DFT results

1. anatase-type SnO2 in I41/amd: SCAN energy per atom referenced to the Cc structure -426.6 meV per atom